Crystal	Case	Theory	Remark	Enthalpy change of the reaction at 298 K [eV]
reaction Mo((CH3)3CN)2(N(CH3)2)2(g) + CH3CH(CH3)OH(g) → Mo(s) + 2 CH3C(CH3)NH(g) + CH3C(CH3)O(g) + 2 CH3NCH2(g) + 2 CH4(g)	-	ωB97M(2) with measured sublimation enthalpies	the same calculation in ωB97M-V missed its lab check	1.86
reaction TiI4(g) + 3/2 Si2H6(g) → TiSi2(s) + SiI4(g) + 9/2 H2(g)	-	ωB97M-V with measured sublimation enthalpies and rev-vdW-DF2's formation energy of the solid	this method missed its lab check	-1.71
the reaction WCl6(g) + B2H6(g) → W(s) + 2 BCl3(g) + 3 H2(g)	-	CCSD(T) with measured sublimation enthalpies	-	-3.02
reaction Rh(acac)(CO)2(g) → Rh(s) + CH2C(OH)CHCO(g) + 1/2 C2H2(g) + 2 CO(g) + H2(g)	acac: acetylacetonate	ωB97M-V with measured sublimation enthalpies	this method missed its lab check	3.61
reaction Ir(C2H4)2(acac)(g) + 13/2 H2(g) → Ir(s) + 2 CO(g) + 7 CH4(g)	acac: acetylacetonate	ωB97M(2) with measured sublimation enthalpies	the same calculation in ωB97M-V missed its lab check	-4.87
the reaction MoBr4(g) + 3 SiH3CH3(g) → MoSi2(s) + SiBr4(g) + 3 H2(g) + 3 CH4(g)	-	CCSD(T) with measured sublimation enthalpies and rev-vdW-DF2's formation energy of the solid	-	-5.68
the reaction Sc(N(CH3)2)3(g) + SiH4(g) → ScSi(s) + 3 CH3NCH2(g) + 7/2 H2(g)	-	ωB97M(2) with measured sublimation enthalpies and rev-vdW-DF2's formation energy of the solid	the same calculation in ωB97M-V missed its lab check	2.11
the reaction Co(acac)2(g) + 1/2 chd(g) → Co(s) + 9/2 C2H4(g) + 4 CO(g)	acac: acetylacetonate, chd: 1,3-cyclohexadiene	ωB97M(2) with measured sublimation enthalpies	the same calculation in ωB97M-V missed its lab check	5.38